Computed values

Mn-doped 2H-MoSe2 (P63/mmc) with 4.17% of Mo sites substituted (6.7×10²⁰ cm⁻³), bulk layered crystal, periodic array of neutral dopants, at the undoped r2SCAN+rVV10 lattice, site symmetry mm2, no spin-orbit coupling
functional: LAK on r2SCAN+rVV10 geometries
remark: not checked against measurements; another form is close in energy, and other methods may prefer it
shift on doping of the fourth-lowest level into which the conduction band edge splits (majority spin): 0.116 eV
spectral weight of the fourth-lowest level into which the conduction band edge splits (majority spin): 19 %
shift on doping of the fifth-lowest level into which the conduction band edge splits (majority spin): 0.241 eV
spectral weight of the fifth-lowest level into which the conduction band edge splits (majority spin): 13 %

bare cubic TaN(100), distorted, C atom (bonded to H, 2 C and Mg, and to Ta of the surface; C-C 1.57 to 1.63 Å, C-Mg 2.20 Å, C-surface Ta 2.38 Å; one of 2 alike) of intact adsorbed MgCp2, coverage 0.65 per nm²
functional: r2SCAN+rVV10
remark: the thin slab distorts; the surface is metastable, as it has a lower form; partly dissociated, with a bond stretched by over 18%
bond length C-H: 1.11 Å
height above the adsorbate-free surface's top heavy atom: 1.6 Å

product complex of the gas-phase ligand exchange Ir(hfac)(CO)2 + BH3 → IrH(CO)2 + BH2OC(CF3)(CHC(CF3)(O)), singlet; hfac: hexafluoroacetylacetonate
functional: ωB97X-D3(BJ)
entropy at 298 K and 1 bar relative to the separated reactants: -177.0 J/(mol K)
total Hirshfeld charge on the first reactant's atoms: 0.14 e

intermediate structure in the gas-phase conversion of RhCl3 and GeH4 into RhH(GeH3)Cl3 by oxidative addition, singlet, with both the old and the new bonds
functional: r2SCAN-D4//ωB97X-D3(BJ)
remark: not checked against measurements; a ground state's spin is unsure
enthalpy at 298 K relative to the separated reactants: -58.7 kJ/mol